First-principles data

RPBE-D3//r2SCAN+rVV10 run on MeOH adsorbed on aminated monoclinic HfO2(001), with 3.8 bridging NH2 and 3.8 bridging OH per nm², coverage 0.95 per nm², intact (remark: not checked against measurements; the surface is metastable, as it has a lower form) finished: adsorption energy (negative if bound) = -0.75 eV